{"formula": "Zn(C2H5)2 adsorbed on a (0001) ruthenium surface already carrying 2.5 acetylacetonate groups per square nanometer", "case": "1.59 nm² cell, acac: acetylacetonate", "xc": "rev-vdW-DF2", "remark": "this method missed its lab check on clean surfaces; an adsorbed state may be short-lived; only a state on top of the layer, and a chemisorbed one may have been missed", "adsorption energy (negative if bound) [eV]": -0.52}
{"formula": "pre-reaction complex for the gas-phase abstraction reaction ZrF4 + SiCl3 → ZrF3 + SiCl3F", "case": "spin multiplicity 2", "xc": "ωB97M-V//ωB97X-D3(BJ)", "remark": "not checked against measurements", "enthalpy at 298 K relative to the separated reactants [kJ/mol]": -20.7}
{"formula": "WC", "sg": "P-6m2", "case": "dissolved Sc, rich limits set by the pure elements or spontaneous vacancies, ignoring other compounds", "xc": "DFT-r2SCAN", "remark": "this method missed its lab check; may not be converged with the cell's size; this route is in doubt", "equilibrium activation energy of diffusion by W vacancies, from its most stable site (W-rich) [eV]": 9.61, "equilibrium activation energy of diffusion by W vacancies, from its most stable site (C-rich) [eV]": 9.15}
{"formula": "wurtzite GaN", "sg": "P6_3mc, #186", "case": "N–Al complex (N_i–Al_Ga), charge state +3, C_3v symmetry", "xc": "HSE06 at r²SCAN's lattice", "bond length N-N (at the defect, 72-site cell, one k-point) [Å]": 1.105, "mean distance from Al to 4 N neighbours (for the defect's Al, 72-site cell, one k-point) [Å]": 1.879}
{"formula": "gas-phase dissociative ionization e⁻ + Zr(NMe2)3(OSiH3) → Zr(NMe2)3⁺ + SiH3O + 2 e⁻", "xc": "ωB97M-V//ωB97X-D3(BJ)", "remark": "not checked against measurements", "thermochemical threshold energy at 0 K [eV]": 11.04}
{"formula": "gaseous HfF4(PH3)", "case": "name: tetrafluoro(phosphine)hafnium", "xc": "binary-encounter-Bethe (BEB) theory on G0W0 levels//ωB97X-D3(BJ)", "remark": "not checked against measurements", "electron-impact ionization rate coefficient (Maxwellian electrons, kT = 2 eV) [m³/s]": 7.4e-17, "electron-impact ionization rate coefficient (Maxwellian electrons, kT = 3 eV) [m³/s]": 9.8e-16, "electron-impact ionization rate coefficient (Maxwellian electrons, kT = 5 eV) [m³/s]": 9.4e-15, "electron-impact ionization rate coefficient (Maxwellian electrons, kT = 10 eV) [m³/s]": 6.4e-14}
{"formula": "Si2H6(ads) → SiH3SiH2(ads) + H(ads) on C54 TiSi2(111) (Si termination, CH3 precoverage 10.3 nm⁻²)", "case": "supercell area of 1.36 nm²", "xc": "rev-vdW-DF2", "remark": "the layer has a lower arrangement that the search missed; the surface itself rearranges; counts from the reactant's rearranged layer; may include a further rebuilding of the surface; the barrier may be too low, as DFT didn't follow the whole path", "Si-H distance in the transition state (breaking bond) [Å]": 2.34, "magnitude of the transition state's imaginary frequency (rigid slab) [cm-1]": 100, "net Bader charge on the adsorbate in the transition state [e]": -0.68, "zero-point correction to the forward barrier [eV]": -0.08}
{"formula": "InAlP2 (P-4m2) with Mg on 12.5% of the Al sites (1.4×10²¹ cm⁻³)", "case": "ordered alloy, periodic array of neutral dopants, at the undoped r2SCAN lattice, no spin-orbit coupling", "xc": "TASK on r²SCAN geometries", "remark": "the same calculation in HSE06 missed its lab check", "optical effective mass of the holes [m_e]": 0.712, "unscreened plasma energy [eV]": 1.62}